We ran B3LYP on orthorhombic CdHg2S2Se [No. 36] (at p = 4.5 GPa) and found that its calculated smallest direct gap is 1.256 eV. When trigonal Hf3PtS8 [No. 164] (with the lattice vectors of Hf3PtSe8) is calculated with M06-SX, the calculated smallest direct gap is 2.300 eV. We ran r2SCAN50 on monoclinic Hf3PtS2Se6 [No. 10] (+0.5% [010] uniaxial strain) and found that its calculated smallest direct gap is 3.170 eV. When triclinic C10H12N2O4 [No. 2] is calculated with HSE06+D3(BJ), the calculated smallest direct gap is 5.184 eV.